Q: What does r2SCAN on r2SCAN+rVV10 geometries give for a surface Si atom (bonded to 2 Si and Ge, and to O of the adsorbate; 0.7 Å below the adsorbate-free surface's top heavy atom) beside intact adsorbed HCOOH on (100)-oriented Si$_{0.5}$Ge$_{0.5}$ with a bare surface (tilted dimers, p(2×2) superstructure) (coverage 0.82 per nm²) (remark: one random arrangement of the alloy)?
A: The Bader charge of Si (ground state) is 0.31 e and the Bader charge of Si (with the core hole, counting its charge) is -0.34 e.